First-principles data

According to HSE06 hybrid DFT, rhombohedral Hf2CN [R3m, no. 160] has a density of states within about 0.4 eV of the Fermi level of 0.266 states/eV per atom. At the r2SCAN meta-GGA level, neutral Cu on the Au site (CuAu) in cubic Cu4AuZr [F-43m, no. 216] (supercell size: 24 atoms) shows a density of states within about 0.4 eV of the Fermi level of 0.434 states/eV per atom. At the OFR2 level, cubic Hf3MgN4 [Pm-3m, no. 221] shows a density of states within about 0.4 eV of the Fermi level of 0.171 states/eV per atom. At the DFT-LDA level, neutral interstitial vanadium in trigonal TaW2VS8 [P3m1, no. 156] (supercell size: 36 atoms) shows a density of states within about 0.4 eV of the Fermi level of 0.514 states/eV per atom, a spin polarisation near the Fermi level of 10.83 %, a net spin moment of the cell of 4.501 μB and a largest spin moment on one atom of 2.417 μB. At the DFT-LDA level, hexagonal Al6Cu2Co2RhPdHf6 [P-6, no. 174] (remark: doubtful: the average over energy may be far from the value at the Fermi level itself, and can even change the other way) shows a density of states within about 0.4 eV of the Fermi level of 0.415 states/eV per atom. According to AM05, a Rh-on-Co substitution (RhCo) (next to 8 Co and 4 Cu) in tetragonal CuNi4Co3 [P4mm, no. 99] (doped with 16.7% rhodium) has a density of states within about 0.4 eV of the Fermi level of 1.259 states/eV per atom, a spin polarisation near the Fermi level of -56.15 %, a net spin moment of the cell of 13.51 μB and a largest spin moment on one atom of 1.674 μB. According to optB86b-vdW, cubic Ir7Ru [Fm-3m, no. 225] has a density of states within about 0.4 eV of the Fermi level of 0.962 states/eV per atom. According to r2SCAN+SOC, a Cd-on-Ga substitution (CdGa) (next to 6 Co and 2 Fe) in monoclinic Ga6Co5Fe [C2/m, no. 12] (1 out of 12) has a density of states within about 0.4 eV of the Fermi level of 0.427 states/eV per atom. At the MGGAC level, a Cd-on-Ga substitution (CdGa) (4-fold site) in trigonal Ga4CoRuSc3 [P3, no. 143] (1 out of 12) shows a density of states within about 0.4 eV of the Fermi level of 0.527 states/eV per atom. At the DFT-LDA level, a neutral Ca-site vacancy (VCa) in hexagonal In3Ca [P63/mmc, no. 194] (supercell size: 24 atoms) shows a density of states within about 0.4 eV of the Fermi level of 0.551 states/eV per atom. According to r2SCAN meta-GGA, a Cu-on-Co substitution (CuCo) (site 2 of 2) in rhombohedral Co4Fe3 [R-3m, no. 166] (1 out of 16) has a density of states within about 0.4 eV of the Fermi level of 0.464 states/eV per atom, a spin polarisation near the Fermi level of -47.82 %, a net spin moment of the cell of 62.24 μB and a largest spin moment on one atom of 3.054 μB. According to r2SCAN+SOC, neutral Br on the Mo site (BrMo) in rhombohedral Mo3S3Br [R-3, no. 148] (supercell size: 28 atoms) has a density of states within about 0.4 eV of the Fermi level of 0.417 states/eV per atom. According to DFT-LDA, neutral Ni on the As site (NiAs) in hexagonal NiCa6As2 [P-62m, no. 189] (supercell size: 27 atoms) has a density of states within about 0.4 eV of the Fermi level of 0.550 states/eV per atom. According to rVV10, monoclinic Sn3TaSSe7 [Pm, no. 6] has a density of states within about 0.4 eV of the Fermi level of 0.256 states/eV per atom. According to DFT (PBEsol), monoclinic Cu4CaP2 [P2/m, no. 10] has a density of states within about 0.4 eV of the Fermi level of 0.259 states/eV per atom. At the DFT-LDA level, Au substituting for Ag (next to 7 Ag and 6 Cu) in Ag5Cu3 [Pmm2] (1 in 20) shows a density of states within about 0.4 eV of the Fermi level of 0.276 states/eV per atom. At the DFT (PBEsol) level, monoclinic NiRh2YB [P2/m, no. 10] shows a density of states within about 0.4 eV of the Fermi level of 0.152 states/eV per atom. At the r2SCAN meta-GGA level, a Fe-on-Pt substitution (FePt) in orthorhombic PtHfSc [Pnma, no. 62] (1 out of 8) shows a density of states within about 0.4 eV of the Fermi level of 0.705 states/eV per atom. At the HSE06 hybrid DFT level, an Al-on-Si substitution (AlSi) (5-fold site) in tetragonal CoGdSi3 [I4mm, no. 107] (1 out of 15) shows a density of states within about 0.4 eV of the Fermi level of 0.243 states/eV per atom, a spin polarisation near the Fermi level of 2.00 %, a net spin moment of the cell of 34.92 μB and a largest spin moment on one atom of 7.074 μB. At the BEEF-vdW level, Co substituting for Cu in AuCu3 [P63/mmc] (1 in 18) (remark: doubtful) shows a density of states within about 0.4 eV of the Fermi level of 0.418 states/eV per atom and a net spin moment of the cell of 1.201 μB. At the GFN1-xTB (tight binding) level, hexagonal titanium monosulfide [P63/mmc, no. 194] shows a density of states within about 0.4 eV of the Fermi level of 3.246 states/eV per atom. According to r2SCAN meta-GGA, a Fe-on-Ni substitution (FeNi) in cubic NiPt7 [Fm-3m, no. 225] (1 out of 4) has a density of states within about 0.4 eV of the Fermi level of 1.141 states/eV per atom, a spin polarisation near the Fermi level of -24.88 %, a net spin moment of the cell of 13.56 μB and a largest spin moment on one atom of 3.600 μB. According to HSE06+D3(BJ), trigonal Pt3TiTe8 [P-3m1, no. 164] has a density of states within about 0.4 eV of the Fermi level of 0.370 states/eV per atom. At the mTASK level, orthorhombic Sn3Si7 [Imm2, no. 44] shows a density of states within about 0.4 eV of the Fermi level of 0.050 states/eV per atom.